Simulation summary

compound & space group & functional & result \\
\hline
MgVGe & P4/nmm & DFT-r2SCAN & V–Ge nearest-neighbor distance 2.58 Å; Mg–Ge nearest-neighbor distance 2.76 Å \\
(NH4)2Mn(H2P2O7)2·2H2O & P-1 & r2SCAN+U+rVV10 shifted to the HSE06 gap & direct optical absorption onset E_onset at 1 μm⁻¹ 7.17 eV; computed absorption onset relative to the band gap 1.94 eV; direct optical absorption onset E_onset at 10 μm⁻¹ 8.68 eV; absorption coefficient at 589 nm from direct transitions 0.00 per μm; ideal solar cell efficiency for a 0.5 μm thick absorber with direct absorption only 0.0 % \\